LaCu₂BiO₂Se₂ [P4mm]
functional: AM05
C33: 97.12 GPa
C44: 25.75 GPa
VRH Poisson's ratio: 0.322
vL (polycrystal): 3.975 km/s
transverse acoustic velocity vT in polycrystalline form: 2.037 km/s
θD from elastic constants: 263.1 K